Calculated properties

We ran r2SCAN on Co2 Ru1 Sc4 Sn1 (space group R-3m) and found that its theoretical energy gap is 0.00 eV. When HfRh2Cu (space group P4/mmm) is calculated with r2SCAN, the formation enthalpy is -0.69 eV per atom. When the 189Os Mössbauer spectrum of Cd1 H6 Na2 Os1 (space group P-3m1) is calculated with r2SCAN, the Os Mössbauer isomer shift with respect to the ¹⁸⁹Ir source is 0.50 mm/s. When Fe8 Hf3 Mg1 (space group R3m) is calculated with r2SCAN, the product of resistivity and electron mean free path along the least favourable axis is 27.5 ×10⁻¹⁶ Ω m² and the transport spin polarization Pt is 50 %.